Computed values

Sr4SnO6 (space group R-3c)
functional: MN15
calculated band gap: 6.06 eV

CV₂ (space group P3̄m1), Ir incorporated on the vanadium sublattice (Ir_V), substituted fraction x = 1/18
functional: DFT (PBEsol)
density of states within about 0.4 eV of the Fermi level: 0.582 states/eV per atom

MgCd2HgTe4 (space group Amm2), In substituting for Cd, 1 in 8
functional: AM05
remark: doubtful: it includes the strain energy of another functional's geometry
substitution energy: 0.67 eV

MgZn₃Si₂O₈ (space group Imm2), neutral Zn monovacancy (V_Zn) (4-fold site), calculated in a cell of 28 atoms
functional: DFT (r2SCAN)
calculated widest gap near the Fermi level: 3.343 eV
calculated gap between filled and empty levels: 0.000 eV

YPd₉In₂ (space group P4/mmm), Cu incorporated on the Pd sublattice (Cu_Pd) (site 4 of 4), substituted fraction x = 1/18
functional: DFT (r2SCAN)
substitution energy: 0.32 eV

V₈Ru (space group I4/mmm), (1 0 1)-oriented surface, film 11.2 angstroms in thickness
functional: BLYP
calculated band gap: 0.00 eV

Ta₂Sn₂S₇Se (space group P3m1), neutral S-on-Sn antisite (S_Sn) (site 2 of 2), calculated in a cell of 48 atoms
functional: optB88-vdW
density of states within about 0.4 eV of the Fermi level: 0.310 states/eV per atom

Ag2SO3 (space group P21/c), (001) surface, 14.1 Å film
functional: WC
electron affinity: 3.43 eV